Computed values

[r2SCAN meta-GGA] non-crystalline Ga2O3, O atom (bonded to 3 Ga; 3.60 Å from the defect) at interstitial H (charge +1; as a hydroxyl; nearest metals Ga at 2.4 Å, Ga at 2.5 Å, Ga at 2.8 Å, Ga at 3.3 Å and Ga at 3.3 Å) (remark: not checked against measurements; a learned potential made the glass; includes a lasting rearrangement of the glass; without the cell's charged background, about 0.2 eV higher per unit of positive charge; with the core hole its sign may differ): initial-state contribution to the O 1s binding energy shift from the average over O atoms in the defect-free film = 0.37 eV, initial-state O 1s core-level binding energy shift relative to the same atom in the defect-free structure = 0.07 eV
[DFT (PBEsol)] rutile TiO2 codoped with 1 Al_Ti and 1 F_O per 8 f.u., (110) layer lattice-matched by strain to RuO2, lowest in energy of the arrangements tried, Cm space group, parent rutile cell axes with a ≤ b (remark: the same calculation in r2SCAN+rVV10 missed its lab check; the cell is polar, so this may be a frozen ferroelectric's response; r2SCAN+rVV10 missed a lab check of how strain shifts anatase's soft mode; undoped rutile TiO2 comes out much too soft): frequency of the a-polarised soft phonon = 59 cm⁻¹, ω_soft (E ∥ b) = 59 cm⁻¹, soft phonon frequency for polarization along c = 59 cm⁻¹, fraction of the a-axis ionic permittivity due to the soft mode = 0.25, Δε_soft/ε_ion along b = 0.25, Δε_soft/ε_ion along c = 0.15
[harmonic transition-state theory on RPBE//rev-vdW-DF2] surface reaction SiCl3N(C(CH3)(NCH3))(CH3)(ads) → Me-amd(ads) + SiCl3(ads) on NiSi2(111) (Si termination), Me-amd: N,N'-dimethylacetamidinate (remark: only an estimate, as no saddle converged): lg(k_rev/s⁻¹) at 300 °C, site-normalised, unit coverages = -7.3, log10 γ at 300 °C, γ = reaction probability per gas-surface collision = -24.0
[RPA@PBEsol//r²SCAN+rVV10] initially bare bixbyite In2O3(111), after replacing 3.4 O per nm² by S, reaction O(surface) + H2S(g) → S(surface) + H2O(g), A = 1.78 nm² per surface cell (remark: not checked against measurements): mean energy of reaction for building up this coverage from zero = -1.17 eV
[DD-RSH-CAM] zinc-blende InSb (F-43m), Na on In's site (remark: this charge state isn't settled): nearest-neighbour distance d_NN of Na (neighbour: Sb), charge 0 = 2.92 angstrom, distance of the Na atom from the lattice site, charge 0 = 1.31 angstrom, nearest-neighbour distance d_NN of Na (neighbour: Sb), charge -2 = 2.99 angstrom, distance of the Na atom from the lattice site, charge -2 = 2.46 angstrom
[ωB97X-D3(BJ)] gaseous CuS⁺, triplet, cation of: copper monosulfide: E_ZPE = 0.021 eV, ω_e = 332 cm⁻¹
[rev-vdW-DF2] reaction CHC* → CH* + C* on Co/Si-terminated CoSi(100) precovered with 12.8 Si per nm², lateral cell area: 1.17 nm² (remark: the barrier may be too high, as the path starts above the reactants' lowest state): breaking C–C bond length in the transition state = 2.30 angstrom, ν‡ (magnitude of the imaginary frequency, fixed slab) = 377 cm⁻¹, net adsorbate charge at the transition state from Bader analysis = -3.31 e, zero-point energy correction to the forward activation energy = -0.09 eV
[rev-vdW-DF2] Q³ α-cristobalite SiO2(101) surface (4.9 SiOH nm⁻²), band of the bend of OH bonded to Si (mixed with the Si-O stretch of OH bonded to Si; one mode per cell) at the reacting site before the step O-SiH3* + H2O → O-SiH2(OH)* + H2 (earlier: SiH3(NiPr2) binds at O-H and loses NiPr2 as HNiPr2), A_cell = 1.6 nm² (remark: such values missed their lab check in r2SCAN+rVV10): harmonic wavenumber = 861 cm⁻¹
[rev-vdW-DF2] reaction TaCp(CO)4* → TaCp(CO)3* + CO* on Si-terminated TaSi2(10-12) (remark: this method missed its lab check; no saddle, and the path may rise further): apparent activation energy along the proposed path, relative to the reactant in the gas phase = -0.97 eV
[ωB97M-V/SMD//B3LYP-D4] Si-N bond breaking in silicon nitride (modeled by the cluster Si(NHSiH3)2F-NHSiH3) by an aqueous etchant of HF plus HCl, 3 additional explicit water molecules, 1 M preassociated etchant, associative pathway (remark: this method missed its lab check): relative Gibbs energy of the pre-reactive complex (25 °C, separated reactants as zero) = 18.2 kJ mol⁻¹, ΔG‡(TS1) vs. separated reactants (Si–F formation, 25 °C) = 25.3 kJ mol⁻¹, Gibbs free energy of the first intermediate (adduct) relative to the separated reactants at 25 °C = -19.6 kJ mol⁻¹, Gibbs free energy of the second transition state (H transfer) relative to the separated reactants at 25 °C = -14.3 kJ mol⁻¹, relative free energy at 25 °C of the adduct formed as the second intermediate, with the sum of the isolated reactants set to zero = -31.0 kJ mol⁻¹, Gibbs free energy of TS3 (Si-O bond formation) relative to the separated reactants at 25 °C = -19.0 kJ mol⁻¹
[B2GP-PLYP-D3(BJ)//ωB97X-D3(BJ)] gaseous i-Si4H10, name: isotetrasilane (remark: not checked against measurements): adiabatic electron affinity (EA_a) = -0.08 eV, anion vertical detachment energy = 1.08 eV
[transition-state theory on r²SCAN+rVV10] amorphous Si3N4 with 4.3 NH2 and 4.3 NH per nm², reaction N-H* + MoO2Cl2 → N-MoO2Cl* + HCl at a full inhibitor layer of 2,2,6,6-tetramethyl-3,5-heptanedione (enol) (bound by Hthd + NH2* → C11H19O2* + NH3; 1.7 per nm²), 1.16 nm² cell, gas at 10 Pa (remark: not checked against measurements; from a constrained structure, not a true saddle; its edge-sharing tetrahedra may be unusually reactive; one patch of a glass that a learned potential made; the slab has a lower form; with estimated vibrations): k_B T² d ln k/dT for the reaction from the adsorbed state at 400 °C = 1.58 eV, log10 of the prefactor of the reaction from the adsorbed state in s⁻¹ at 400 °C = 12.4, log k (base 10, k in s⁻¹) for the surface reaction from the adsorbed state at 400 °C = 0.5, log10 of the probability of reaction per gas-surface collision at 400 °C = -14.0